| crystal | case | functional | remark | result |
|---|---|---|---|---|
| clean (001) surface of C54-type TiSi<sub>2</sub> | tetrakis(dimethylamido)hafnium adsorbed on a full inhibitor layer of aniline (bound by aniline → C6H6N* + H*; 4.5 per nm²), less one molecule per cell,, lateral cell area: 1.57 nm² | r²SCAN+rVV10 | not checked against measurements; other bonds change too; the slab has a lower form | molecular adsorption energy (negative if bound) -0.91 eV |
| the gas-phase dissociative electron attachment e⁻ + MnCpF → MnCp⁻ + F | - | ωB97M-V//ωB97X-D3(BJ) | not checked against measurements | 0 K thermochemical limit for the reaction 4.80 eV |
| initially clean Cu(110) after adsorption of 5.6 O atoms per nm² | reaction H2O(g) → O(surface) + H2(g), lateral cell area of 0.72 nm² | RPBE//r²SCAN+rVV10 | r2SCAN+rVV10 missed its lab check; a rebuilt layer, which a real surface needn't reach | mean ΔE<sub>rxn</sub> from zero up to this coverage 0.85 eV |
| amorphous SiO<sub>2</sub> bearing 4.1 silicon-bound CH<sub>3</sub> groups per square nanometer | C atom (in a molecule with no bond to the surface; bonded to H, 2 C and Hf; one of 5 alike) of intact adsorbed HfCp(NMe2)3, coverage 0.69 × 10¹⁴ cm⁻² | HSE06 ΔSCF on r²SCAN+rVV10 geometries | its lab check passed, but had no case like this; one small patch, and a learned potential made the glass | C 1s core-electron binding energy (CEBE) from the adsorbate-free substrate's vacuum level on a scale anchored to one measured line 289.28 eV |